- Ba$_{2}$ZnN$_{2}$ (I4/mmm): DFT (r2SCAN) density 5.43 g/cm³, energy above competing phases -63 meV/atom, cohesive energy 3.64 eV/atom